{"compound": "the gas-phase oxidative addition Rh(EtCp)(CO) + Si2H6 → Rh(EtCp)(SiH3)2(CO)", "method": "ωB97X-D3(BJ)", "r(Si···Si) in the product, broken bond [angstrom]": 2.97, "Mayer bond order of the broken Si–Si bond in the product": 0.12, "Rh-Si distance (shorter new bond in the product) [Å]": 2.32, "Rh-Si Mayer bond order (shorter new bond in the product)": 0.86, "Rh-Si distance (longer new bond in the product) [Å]": 2.33, "Rh-Si Mayer bond order (longer new bond in the product)": 0.84}